[r2SCAN] double perovskite Sr2HoSbO6: formation enthalpy = -2.97 eV/atom
[HSE06] GeSi2O6 (C2/c, #15): magnetization M = 0.00 μB/atom
[r2SCAN] Hf3AlC2 MAX phase (P63/mmc, #194), wavelength: 580, thickness: 10: minimum principal-axis plasma energy ħω_p,min = 1.89 eV, middle principal plasma frequency normalised by the highest = 1, spectral reflectance at 580 nm = 46 %, plasmonic FOM (−Re ε/Im ε) at 580 nm = 0.00, lightness in CIE L*a*b* colour space = 73, color coordinate a* = 0.00
[r2SCAN] Sr2CaLa2Ti3O12 (P1): crystallographic density Dx = 5.33 g/cm3, E_hull (compound itself excluded from the hull) = 40 meV/atom, crystal binding energy relative to isolated atoms = 6.56 eV/atom
[r2SCAN] TiIn (P4/mmm, #123): cell volume per atom = 19.4 Å³ per atom
[r²SCAN+rVV10] β-Nb2N (P-31m): magnetization M = 0.00 μB/atom
[r2SCAN] BaRh2Si9 (001) surface (C2/c, #15): surface energy σ = 1.23 J m⁻²
[r2SCAN] Sr2MnRuO6 (I4/m), (121) surface: electron work function = 4.15 eV
[r²SCAN, intrinsic part, bands filled at 300 K] Ca2Cu3 (Cmce, #64): spin Hall conductivity (r2SCAN) = 140 ħ/e S/cm, σSH (r2SCAN, spin ∥ spin current) = 92 ħ/e S/cm
[TASK] gold(I) sulfide (Au2S) (Pn-3m, #224): calculated min. direct gap minus Eg (TASK mGGA) = 0.00 eV
[r²SCAN+DMFT at 600 K with a fixed double counting] Mn3Ag (Pm-3m, #221), double counting: fixed, bands: r2scan, kelvin: 600: electronic contribution to the thermal conductivity at 600 K (DMFT) = 10.33 W/m-K
[r2SCAN] La2Hf2O5S2 (I4/mmm, #139): shear modulus μ = 57 GPa, E = 150 GPa
[HSE06 with spin-orbit coupling where it matters, over all directions] CuGa2AsSe2 (I-4m2, #119): effective mass of electrons = 0.10 m0
[optB86b-vdW] 1T-palladium diselenide (P-3m1, #164): formation enthalpy = -0.30 eV/atom
[Boltzmann equation in r²SCAN, with Te's mass set to 32.1] Cu2In2TeS3 (C2), temperature: 300, mass of: Te, mass: 32.1: share of κ_lat due to interband phonon tunnelling at room temperature (r2SCAN, Boltzmann equation, mass substitution on one element) = 1.79 %, relative weight of four-phonon processes in the scattering of heat-conducting phonons at room temperature after changing the mass of one atomic species (r2SCAN Boltzmann transport) = 19.5 %, Λ50 at room temperature (phonon BTE, r2SCAN, mass of one element changed) = 140.8 nm, a-axis lattice thermal conductivity κ_lat at room temperature with mass substitution on one element (r2SCAN, phonon BTE) = 7.03 W/m-K, r2SCAN lattice thermal conductivity κ_lat in the b direction at room temperature from the Boltzmann transport equation with one element's mass altered = 6.60 W/m-K, phonon thermal conductivity in the c direction at room temperature from the BTE with r2SCAN force constants and one element assigned a different mass = 7.23 W/m-K
[r2SCAN] MgCdTe2 (11-20) surface (R3m, #160): ionization potential (IP) = 5.79 eV
[r²SCAN+rVV10] Nb3AsTe3 (P63/m, #176): formation enthalpy = -0.64 eV/atom
[G0W0@r²SCAN (with r²SCAN's spin-orbit coupling added)] double perovskite Ba2ScTaO6 (Fm-3m, #225): calculated G₀W₀+SOC gap difference Eg(direct) − Eg(fundamental) = 0.00 eV
[derived from Berry phases for the Born charges (r²SCAN+U)] Li3V5O10 (P-1): maximum principal value of the vanadium Born effective charge tensor = 5.72 e
[r²SCAN+rVV10] Ca4NdO(BO3)3 (Cm, #8) (remark: 4f moments left out): magnetization M = 0.00 μB/atom
[r2SCAN] HfTa2N (P4/nmm, #129): magnetization M = 0.00 μB/atom
[r2SCAN] CeMo2Si2C (P4/mmm), (001) surface: surface energy σ = 1.71 J m⁻²
[DD-r²SCANH] magnesium metaborate (MgB2O4) (Pbcn, #60): calculated bandgap = 9.38 eV
[r2SCAN] Y5HfN5 (C2/m, #12): cell volume per atom = 15.4 Å³ per atom